At the r²SCAN level, Ca$_{2}$ThHf$_{6}$O$_{16}$ (R$\bar{3}$) shows a net spin moment of 0.00 Bohr magnetons per atom. Experiment gives HoFeO3 (Pnma) a saturation moment per atom of 0.0082 μB (orthoferrite, in a saturating field, weak ferromagnetic moment of canted antiferromagnet). At the r2SCAN+rVV10 level, holmium orthoferrite (HoFeO$_{3}$) (remark: 4f moments left out) shows a net spin moment of 0.00 Bohr magnetons per atom. According to r²SCAN, AlSbO$_{4}$ (aluminum antimonate) (C2/m) has a net spin moment of 0.00 Bohr magnetons per atom. According to B3LYP, In8SnSi7O28 (Cm) has a net spin moment of 0.00 Bohr magnetons per atom.